Simulation summary

Calculations on a (110) surface slab of La2O7Ti2 (thickness: approx. 12 Å, indexing: ordered cell, substitution: Se for outermost O) with HISS yield a calculated smallest direct gap of 4.357 eV.
With DFT-HSE06, we obtain for an Al6CuNiPt2(11-20) slab [P3m1] (slab thickness = 8.3 Å) a density of states within about 0.2 eV of the Fermi level of 0.287 states/eV per atom.
With HSE06+D3, we obtain for a 2D slab of S4SnTe [C2/m] (5-layer slab) a mean distance to the nearest neighbour of 2.579 Å.
With MACE-MPA-0 (machine-learned potential), we obtain for Au2IrZn5 [I4/mmm] a bulk modulus of 130 GPa.
With DFT (LDA), we obtain for a Se3Y2(0001) slab [R-3c] (slab thickness = 9.6 Å) an electron affinity of 4.83 eV.
Calculations on a neutral vacant aluminum site (Va_Al) (next to 4 Sb) in Al5PSb4 [I-4] (40-atom host supercell) with DFT-r2SCAN (remark: doubtful: the moment doesn't fit the electron count, so bands are partly filled on this k-mesh) yield a net spin moment of the cell of 0.750 μB and a largest spin moment on one atom of 0.071 μB.
With HSE03, we obtain for a neutral Al vacancy in Ti2Ru2NiAl [P3m1] (36-atom cell) a density of states within about 0.4 eV of the Fermi level of 0.536 states/eV per atom.
Calculations on Pd substituting for Ag (next to 8 Ag and 4 Al) in Ag3Al [C2/c] (1 in 24) with r2SCAN+SOC yield a density of states within about 0.4 eV of the Fermi level of 0.282 states/eV per atom.
With DFT-r2SCAN, we obtain for a (101) film of Pt4Ag (about 10 Å thick ({531} on the underlying cubic axes), with Pd for the outermost Pt) a density of states within about 0.2 eV of the Fermi level of 1.312 states/eV per atom.
With DFT-r2SCAN, we obtain for a neutral zirconium antisite on the nickel site (Zr_Ni) in CuNi2Zr [I4/mmm] (32-atom host supercell) a density of states within about 0.4 eV of the Fermi level of 0.517 states/eV per atom.
Calculations on a tetragonal BaO2(100) slab [I4/mmm] (slab thickness = 20.8 Å) with DFT (LDA) yield an ionization potential of 3.69 eV.
With DFT-PBEsol, we obtain for a neutral vacant niobium site (Va_Nb) in NbTi2Zn [P4/mmm] (32-atom simulation cell, with respect to the elemental phases) a defect formation energy of 1.93 eV.